DFT results

Q: What does hybrid DFT (HSE06) give for a defect pair of a C dopant on a Si site and a missing O atom in α-quartz silica (P3_221, no. 154) (net spin 1 μB at charge -1 and 0 μB at charge -2) (remark: it has rearranged away from the named sites; such energies were too low in their lab check)?
A: The vertical electron photoionization energy of the defect in charge state -2 is 1.65 eV and the vertical emission energy for radiative capture of a hole by the defect in charge state -2 is 6.18 eV.

Q: What does DD-r2SCAN give for N on O's site next to a vacancy of In in bixbyite In2O3 (Ia-3) (on the In site with 6 O neighbours at a mean 2.19 Å, net spin 1 μB at charge +1 and 2 μB at charge 0, in a metastable form at charge +1) (remark: one charge is never the lowest (negative U); such values missed their lab check)?
A: The vertical electron photoionization energy of the defect in charge state 0 is 2.88 eV.

Q: What does hybrid DFT (HSE06) give for a defect pair of a La dopant on a Hf site and a Zr dopant on a Hf site in monoclinic hafnium oxide (P2_1/c, no. 14) (net spin 1 μB at charge 0 and 0 μB at charge -1) (remark: the host also self-traps holes; such energies were too low in their lab check)?
A: The optical ionization energy (vertical) for hole detrapping from charge 0 is 2.31 eV.

Q: What does HISS give for a defect pair of a F dopant on an O site and H in an interstitial position in HfZrO4 (HZO) (Pc, no. 7) (on the O site with 1 Hf + 2 Zr neighbours at a mean 2.11 Å, net spin 1 μB at charge +1 and 0 μB at charge 0, in a metastable form at charge 0) (remark: one charge is never the lowest (negative U); such values missed their lab check)?
A: The vertical electron photoionization energy of the defect in charge state 0 is 1.96 eV.

Q: What does HISS give for a vacancy of O in ZrSiO4 (I41/amd) (net spin 0 μB at charge 0 and 1 μB at charge -1) (remark: such values missed their lab check)?
A: The vertical electron photoionization energy of the defect in charge state -1 is 1.82 eV, the vertical emission energy for radiative capture of a hole by the defect in charge state -1 is 5.60 eV and the optical ionization energy (vertical) for hole detrapping from charge 0 is 7.40 eV.

Q: What does HISS give for a substitutional W atom in cubic diamond (carbon) (net spin 0 μB at charge -2 and 1 μB at charge -3) (remark: an unsure charge correction; such values missed their lab check)?
A: The vertical electron photoionization energy of the defect in charge state -3 is 0.71 eV and the vertical emission energy for radiative capture of a hole by the defect in charge state -3 is 5.31 eV.

Task: estimate the hybrid DFT (HSE06) result for a F dopant on an O site in bromellite (beryllium oxide) (net spin 0 μB at charge +1 and 1 μB at charge 0) (remark: one charge is never the lowest (negative U); such energies were too low in their lab check).
Answer: vertical electron photoionization energy of the defect in charge state 0 4.01 eV and vertical emission energy for radiative capture of a hole by the defect in charge state 0 5.55 eV

Task: estimate the HISS result for a defect pair of a S dopant on an O site and a missing Ga atom in β-gallium oxide (on the Ga site with 4 O neighbours at a mean 1.84 Å and the O site with 3 Ga neighbours at a mean 1.87 Å, net spin 0 μB at charge +1 and 1 μB at charge 0) (remark: one charge is never the lowest (negative U); the same atoms are lower as another defect; a lower electronic state was found; it has rearranged away from the named sites; such values missed their lab check).
Answer: vertical electron photoionization energy of the defect in charge state 0 4.08 eV

Q: What does HISS give for a defect pair of an Al dopant on a Ga site and a missing Ga atom in InGaZnO4 (IGZO) (P2/m, no. 10) (with its cations ordered, net spin 1 μB at charge 0 and 0 μB at charge -1) (remark: one charge is never the lowest (negative U); such values missed their lab check)?
A: The vertical electron photoionization energy of the defect in charge state -1 is 3.19 eV and the vertical emission energy for radiative capture of a hole by the defect in charge state -1 is 0.85 eV.

Q: What does HISS give for a Sn dopant on an Y site in bixbyite yttrium oxide (on the Y site with 6 O neighbours at a mean 2.28 Å, net spin 1 μB at charge -2 and 0 μB at charge -3) (remark: one charge is never the lowest (negative U); such values missed their lab check)?
A: The vertical electron photoionization energy of the defect in charge state -3 is 1.38 eV.

Q: What does DFT (r2SCAN) give for a defect pair of a vanadium dopant on a Si site and H in an interstitial position in 4H-silicon carbide (on the hexagonal site of Si, net spin 2 μB at charge 0 and 1 μB at charge -1, in a metastable form at charge 0) (remark: a lower electronic state was found; such energies were too low in their lab check)?
A: The vertical electron photoionization energy of the defect in charge state -1 is 2.51 eV and the vertical emission energy for radiative capture of a hole by the defect in charge state -1 is 0.10 eV.

Task: estimate the hybrid DFT (HSE06) result for a defect pair of a B dopant on an Al site and H in an interstitial position in wurtzite aluminum nitride (P6_3mc, no. 186) (net spin 1 μB at charge 0 and 0 μB at charge -1, in a metastable form at charge -1) (remark: one charge is never the lowest (negative U); such energies were too low in their lab check).
Answer: vertical electron photoionization energy of the defect in charge state -1 2.06 eV and vertical emission energy for radiative capture of a hole by the defect in charge state -1 3.53 eV